| Formula | Theory | Remark | Base-10 logarithm of the desorption rate constant in s⁻¹ at 200 °C | Base-10 logarithm of the desorption rate constant in s⁻¹ at 300 °C | Base-10 logarithm of the desorption rate constant in s⁻¹ at 400 °C |
|---|---|---|---|---|---|
| H<sub>2</sub> adsorbate on Mo(321) | detailed balance with unit sticking on rev-vdW-DF2 | this method missed its lab check on binding energies | 10.3 | 11.0 | 11.5 |